Simulation summary

Compound & System & Functional & Remark & Result \\
\hline
rock salt Al0.67Sc0.33N with Y on 12.5% of the cation sites & stress-free, one quasi-random Al26Sc16Y6N48 cell & DFT-PBEsol & not checked against measurements & a 4.340 Å \\
SiO$_2$ (amorphous, low density) & one N2 molecule, in the limiting constriction of one cell, whose centre lies 2.89 Å from the nearest atom of the undistorted network, shortest contact 2.94 Å for N···O & r2SCAN+rVV10 & not checked against measurements; the glass is a bond-switching model; the top is approximate, as no saddle converged & permeation barrier (highest point on the lowest-barrier path through the glass, relative to the free gas) -0.14 eV; E$_a$ for diffusion (highest transition state on the easiest route through the glass vs. the most stable site) 0.11 eV; permeation-barrier zero-point correction ΔE$_{ZPE}$ 0.03 eV \\
first intermediate in the aqueous cleavage of the Ge-Si bond of Ge(SiH3)(OH)2-SiH3 (a cluster model of SiGe) by F⁻ with NH4⁺ & 3 further explicit waters, etchant at 1 mol/L, its parts already together, associative path; at this point: adduct & ωB97M-V/SMD//B3LYP-D4 & - & WBI(Ge–Si_leaving) 0.94; q$_{IAO}$(central Ge) 0.88 e; q$_{IAO}$(leaving Si) 0.41 e; bond order (Wiberg) of the new Ge–F linkage 0.24 \\
amorphous oxide with a metal composition of In:Ga:Zn = 1:3:2 & Zn atom (with a share of the trapped electrons; neighbours O at 1.98, 2.02 and 2.10 Å; nearest metal Ga at 2.47 Å; 1.61 Å from the defect) at an O vacancy holding one H (charge -1; as H on metal; the missing O was bonded to 1 Ga and 3 Zn; nearest metals Ga at 1.6 Å, Zn at 1.6 Å, Ga at 2.0 Å, Ga at 3.2 Å and Ga at 3.3 Å) & HSE06 on r2SCAN geometries & such values missed their lab check; a learned potential made the glass; it may ionize in a larger cell; metals trap two of the electrons, and in HSE06 such forms are almost never as stable as charge +1 & C_Q (e²qQ/h) of ⁶⁷Zn 26.2 MHz; electric-field-gradient (EFG) asymmetry η 0.22 \\
anatase TiO$_2$ supercell of 8 formula units with 2 Ti replaced by Sr and 2 O vacancies & lowest-energy configuration found, relaxed to zero stress, space group P$\bar{1}$, parent anatase axes with a ≤ b & DFT (LDA) & the same calculation in PBEsol on the r2SCAN+rVV10 structure missed its lab check; the anatase cell is probably only metastable; the anatase cell is partly reconstructed & ε$_∞$ along a 4.53; optical dielectric constant along the b axis 4.22; optical dielectric constant along the c axis 4.69 \\
Si-terminated HfSi(210) (lattice constants b < c < a) with adsorbed CH$_4$ & - & optB88-vdW//rev-vdW-DF2 & the same calculation in rev-vdW-DF2 missed its lab check on binding energies & harmonic Gibbs free energy of adsorption at 10 Pa and 200 °C 0.66 eV; harmonic Gibbs free energy of adsorption at 10 Pa and 300 °C 0.85 eV; harmonic Gibbs free energy of adsorption at 10 Pa and 400 °C 1.03 eV \\
elementary step acac* + H$_2$O* -> Hacac* + OH* on the Mo(110) surface & Hacac: acetylacetone (enol), acac: acetylacetonate & rev-vdW-DF2 & not checked against measurements & reaction energy for separately adsorbed reactants and products -0.20 eV \\
interstitial H near the interface of amorphous Al2O3 on amorphous InGaZn4O7 & 4.4 Å into the amorphous InGaZn4O7 from interface 2, bonded to 1 O at charge +1, bonded to 1 In + 1 Zn at charge -1, Fermi level at the VBM of amorphous InGaZn4O7, against H2 molecules & DFT-HSE06 & one site in one model; its depth differs with its charge; not checked against measurements & formation energy of the -1 charge state 3.40 eV \\